DFT results

4H-carborundum (P63mc, hexagonal), iridium dopant on a silicon site, lowest formation energy configuration for each q by r2SCAN (remark: not checked against measurements) → relaxation volume at charge -1, Fermi level at the top of the valence band 6.9 Å3, relaxation volume (charge state -1, electron reservoir at the CBM) 6.6 Å3, strain derivative of the defect formation energy, dE_f/dε, for biaxial tension in the (001) plane, q = -1, E_F at the VBM -114 meV/%, strain derivative of the defect formation energy for uniaxial stress along [100] (tensile strain positive), charge state -1, E_F at the VBM, minimum over defect orientations -62 meV/%, max. dE_f/dε over orientations (uniaxial stress ∥ [100], tensile ε > 0, q = -1, E_F = E_VBM) -38 meV/%
elemental silicon, substitutional arsenic dopant neighboring an interstitial fluorine atom, lowest formation energy configuration for each q by DD-r2SCAN → defect relaxation volume for q = 0 9.8 Å3, slope of the defect formation energy versus biaxial strain in the (001) plane (tensile positive) for charge state 0 -76 meV/%, strain derivative of the defect formation energy for uniaxial stress along [110] (tensile strain positive), charge state 0, minimum over defect orientations -38 meV/%, strain derivative of the defect formation energy for uniaxial stress along [110] (tensile strain positive), charge state 0, maximum over defect orientations -34 meV/%
HfO2 (Pca21), vacancy of O, in its lowest form at each charge by DD-r2SCAN (remark: not checked against measurements) → relaxation volume at charge +1, Fermi level at the top of the valence band -1.0 Å3, relaxation volume (charge state +1, electron reservoir at the CBM) 0.8 Å3
monoclinic zirconium(IV) oxide, carbon dopant on an oxygen site neighboring a nitrogen dopant on an oxygen site, lowest formation energy configuration for each q by DD-r2SCAN (remark: not checked against measurements) → relaxation volume at charge +3, Fermi level at the top of the valence band 2.6 Å3, relaxation volume (charge state +3, electron reservoir at the CBM) 3.5 Å3, strain derivative of the defect formation energy, dE_f/dε, for biaxial tension in the (001) plane, q = +3, E_F at the VBM -66 meV/%, strain derivative of the defect formation energy under uniaxial tension along [100], charge state +3, Fermi level at the VBM 55 meV/%